First-principles data

Task: estimate the r²SCAN + T-matrix and Boltzmann transport result for a substitutional Sn impurity at the Ga site in IGZO (ZnInGaO₄) [R3m, rhombohedral] (ordered host, defect charge +1, defect density 1E20/cm³, carrier scattering of phonons omitted, direction-averaged) (remark: this method missed its lab check on dopants that give free carriers; the defect's scattering is probably a little low; the real, disordered material conducts heat much less well).
Answer: lattice thermal conductivity at 300 K (with only the defect's force-constant change) 24.1 W/(m K)

Task: estimate the RPBE on r²SCAN geometries result for vacancy-mediated migration of Co in rhenium (Re) [P6₃/mmc, hexagonal] (substituting for Re, as a complex with a vacant Re site) (remark: the same calculation in r2SCAN missed its lab check on differences between solutes).
Answer: activation energy of diffusion with equilibrium vacancies 4.90 eV and activation energy of diffusion at a fixed vacancy concentration 1.77 eV

Q: What does r²SCAN give for a-In-Ga-Zn-O (In:Ga:Zn = 1:1:2) containing an H_i defect (in charge state +1, bonded as H–O(In)2 with O–In distances 2.18, 2.19 Å, next O 2.43 Å from H) (remark: a learned potential made the glass; this method's wavenumbers just missed their lab check)?
A: The harmonic O-H stretch wavenumber is 3674 cm-1, the O-H bond length is 0.970 Å and the Bader charge of H is 0.58 e.

Task: estimate the optB88-vdW//rev-vdW-DF2 result for the reaction HCN(a) → CN(a) + H(a) on IrSi(011), Si termination, b < a < c axis convention (remark: the same calculation in rev-vdW-DF2 missed its lab check).
Answer: activation barrier from the adsorbed reactant 1.05 eV and energy of the transition state relative to the gas-phase reactant -0.10 eV

Q: What does LC-ωPBE give for a Ge dangling bond (backed by three Ge) near the interface of GeO2 on Ge(001) (1.5 Å into the Ge from interface 2, total charge 0, reaction: Ge• + HF → Ge-F + H) (remark: one path at one site in one model; the released atom ends up bonded, not free; not checked against measurements)?
A: The energy of the final state relative to the neutral dangling bond alone and HF in the gas is 0.47 eV and the reaction energy from separated reactants to separated products is 1.50 eV.

Task: estimate the LDA result for polar orthorhombic (Pca21) Hf0.5Zr0.5O2 with Sc on 6.25% of the cation sites and compensating vacancies on 1.56% of the O sites ((111) film at 0% biaxial strain, one quasi-random Hf15Zr15Sc2O63 cell, uniform polarization reversal with oxygen crossing the cation planes, through Pbcm) (remark: not checked against measurements).
Answer: switching barrier 152.0 meV per formula unit, energy of the reversed state relative to the start, with the dopants left in place 2.2 meV per formula unit and spontaneous polarization (half the charge switched along c) 66.6 μC/cm²

Q: What does PBEsol on HSE06 geometries give for a substitutional Mg impurity at the Ti site in anatase titanium(IV) oxide (charge -1, spin 1/2, about C2v symmetry, nucleus: Mg with 6 O at 2.01 to 2.18 Å, part of the defect, 2.18 Å from the atom with the most spin) (remark: this charge is never the stable one)?
A: The quadrupole coupling eQVzz/h of ²⁵Mg is 3.87 MHz and the net spin on the atom (in its Voronoi cell) is -0.001 electrons.

Task: estimate the r²SCAN result for B in an interstitial position in ordered In₀.₁₂₅Al₀.₈₇₅N [Cm, monoclinic] (alloy with an ordered atomic arrangement) (remark: this charge state isn't settled).
Answer: Bader charge of the B atom (defect charge -1) -0.56 e

Q: What does RPBE//rev-vdW-DF2 give for atomic Al adsorbed on Al-terminated RuAl(100) precovered with 20.5 O per nm² (1.07 nm² cell) (remark: the same calculation in rev-vdW-DF2 missed its lab check on clean surfaces; the surface itself rearranges; an adsorbed state may be short-lived; the layer has a lower arrangement that the search missed; may include a further rebuilding of the surface)?
A: The formation energy (against Al(s)) is -2.40 eV and the change in adsorption energy from the clean surface (positive if weaker) is -3.13 eV.

Q: What does r²SCAN give for a defect pair of H in an interstitial position and a substitutional Ga impurity at the Si site in alpha-quartz silicon(IV) oxide (net magnetization 1 μB (q = +1), 0 μB (q = 0)) (remark: one charge would lose its carrier to a band; depends on the cell's size; this method missed its lab check)?
A: The transition level above valence band (+1/0) is -0.16 eV and the transition level below conduction band (+1/0) is 6.77 eV.

Q: What does B3LYP-D4/C-PCM give for the reaction of H₂O₂ with Si(OSiH₃)₂F–OSiH₃ (model compound for SiO₂) in water that cleaves the Si–O linkage but not the reagent's O–O bond (associative attack at 1 molar etchant, with 3 more water molecules included explicitly) (remark: this method missed its lab check)?
A: The Gibbs energy rise at 25 °C (between the two points that set ωB97M-V's barrier) is 83.7 kJ/mol.

Q: What does RPBE ΔSCF on r²SCAN+rVV10 geometries give for a surface Al atom (bonded to 6 Ni and 4 Al, and to O of the adsorbate; 0.1 Å above the adsorbate-free surface's top heavy atom; one of 2 alike) beside intact adsorbed HCHO on bare NiAl(110) (coverage 1.08 per nm²) (remark: its lab check passed, but had no case like this; its calibration, in a metal, may not carry over)?
A: The core-level Al 2p3/2 binding energy (from the Fermi level, calibrated to one measured line) is 72.87 eV.

Task: estimate the r²SCAN+rVV10//rev-vdW-DF2 result for Ru(CH3C(CH)C(CH2)CH3) adsorbed on Ru(10-15) (remark: the same calculation in rev-vdW-DF2 missed its lab check).
Answer: formation energy (against Ru(s), CH4(g) and H2(g)) 4.13 eV

Q: What does HISS give for V_O near the a-Al₂O₃/a-InGaZn₄O₇ interface (at a depth of 4.1 Å in amorphous Al₂O₃ from interface 1, 3-fold coordinated by Al, E_F = E_VBM of a-InGaZn₄O₇, relative to molecular O₂) (remark: one site in one model; the defect moves or rebonds away from this site; not converged with the cell's size; a lower structure may be missing; not checked against measurements)?
A: The formation energy (charge +2) is -2.59 eV.

Task: estimate the HSE06 result for Mo on Cd's site in zinc-blende CdS [F-43m].
Answer: emission width at 300 K (hole capture at charge +1) 0.44 eV

Task: estimate the r²SCAN+rVV10 result for NiSi(010) (Pnma, b < a and b < c) with 14.2 F atoms per nm² adsorbed on the clean surface (lateral cell area of 1.13 nm²) (remark: a rebuilt layer, which a real surface needn't reach; the starting surface has a lower form).
Answer: number of broken back bonds in the cell 16